Calculated properties

Calculations on a substitutional thallium impurity at the indium site (TlIn) in LaInAl (Pnma, orthorhombic) (25% Tl doping) with HISS yield a near-Fermi-level density of states (DOS, window half-width ≈ 0.4 eV) of 0.533 states/eV per atom.